When Zn_Al in CaAl2B2O7 (#155) (1/8 substitution) is calculated with HISS, the total spin moment per cell is 1 μ_B.

When a (110)-oriented Y3ScAl4 surface (#123) (thickness t = 4.9 Å) is calculated with PBEsol, the vacuum work function is 3.2 eV.

We ran r²SCAN+D4 on BaCaAu2 (#123) and found that its atomic volume is 27 A^3/atom.

We ran BEEF-vdW on Nb12Al13Co (Cm) (close pair) (remark: doubtful: it includes the strain energy of another functional's geometry) and found that its pair interaction energy E_int (negative values indicate attraction) is 0.924 eV.

When Rh_Co (16-fold site) in HfCo5 (#216) (1/20 substitution) is calculated with PBEsol+DMFT, the largest paramagnetic-state d-shell local moment at long times is 1.383 μ_B and the max. instantaneous d moment is 1.782 μ_B.

When Ag3Cu (#129) is calculated with TPSS, the N(E) within ~0.4 eV of EF is 0.288 states/eV per atom.

When Ti_Ta (site 1 of 2) in Ta4Nb3C7 (#166) (doped with 8.33% titanium) is calculated with r2SCAN, the N(E) within ~0.4 eV of EF is 0.319 states/eV per atom.

When YIrSn (#62) is calculated with HSE12s, the N(E) within ~0.4 eV of EF is 0.431 states/eV per atom.

When D019 WCo3 is calculated with r²SCAN+rVV10, the N(E) within ~0.4 eV of EF is 0.591 states/eV per atom, the spin polarization P close to the Fermi level is -0.46 % and the highest spin moment of any atom is 0.719 μ_B.

When a (110)-oriented Hf2ZrNi surface (#123) (thickness t = 11.2 Å) is calculated with r2SCAN, the average nearest-neighbor distance ⟨dNN⟩ is 2.723 Å, the separation of the film's two opposite outermost atomic planes is 8.901 Å and the minimum nearest-neighbour distance is 2.532 Å.

When HfZrCN (#99) is calculated with PBEsol, the N(E) within ~0.4 eV of EF is 0.238 states/eV per atom.

We ran r2SCAN on Cd_Ag in AgNCO (#148) (doped with 8.33% cadmium) and found that its calculated largest energy gap near the Fermi level is 1.695 eV and its calculated HOMO-LUMO energy gap ΔEHL is 0.408 eV.

We ran r2SCAN on In8SeS7 (#6) and found that its cell parameter a is 4.730 Å, its lattice parameter b is 3.984 Å and its unit-cell edge length c is 21.41 Å.

We ran PET-OMAD-S (machine-learned potential) on neutral H_i in YSc2Zn (#99) (pure-element reservoirs, 32-atom supercell) and found that its defect formation energy is -1.2 eV.

When Ca3PBrCl2 (P4/mmm) is calculated with r2SCAN, the transverse elastic wave velocity in the polycrystal is 3.305 km s⁻¹ and the elastic Debye temperature θD is 362.2 K.

When the (110) surface of NbRhAu (I4mm) (11.9 Å film) is calculated with r²SCAN+D3(BJ), the vacuum work function is 4.9 eV.

We ran vdW-DF2 on a nanosheet of AgSeO3 (#11) (2-layer stack) and found that its vacuum work function is 6.3 eV.

We ran EAM (force field) on Ag6Cu (Immm) and found that its atomic volume is 16 A^3/atom.

When the (100) surface of BaMnRhP2 (I-4m2) (7.8 Å film) is calculated with HSE06 (remark: doubtful: it includes the strain energy of another functional's geometry), the surface energy per unit area is 0.2 J/m^2.

We ran mBEEF on a (110)-oriented RuPtNi2 surface (#123) (thickness t = 11.2 Å) (remark: doubtful: it includes the strain energy of another functional's geometry) and found that its surface energy per unit area is 2.5 J/m^2.

When neutral Va_Hf (site 1 of 3) in Hf5ZrN5 (#12) (44-atom simulation cell) is calculated with HSE06, the N(E) within ~0.4 eV of EF is 0.262 states/eV per atom.

We ran PET-MAD-S 1.6 (machine-learned potential) on Al2B6P2Sb5As (#8) and found that its transverse elastic wave velocity in the polycrystal is 3.477 km s⁻¹ and its elastic Debye temperature θD is 436.1 K.

When CuAg2InTiSe4 (#111) is calculated with HSE06 (remark: doubtful: the cell and its end members may not have kept one structure), the alloy formation enthalpy from the P-43m parent compounds Ag3InTiSe4 and Cu3InTiSe4 is -15.57 meV/atom.

We ran PBEsol+DMFT on 2H-MoS2 (#194) and found that its largest paramagnetic-state d-shell local moment at long times is 0.000 μ_B and its max. instantaneous d moment is 1.725 μ_B.